{"formula": "CdHgTe2", "sg": "P3m1", "case": "(11-20) surface, 4.6 Å film", "xc": "r2SCAN", "ionization potential [eV]": 5.6}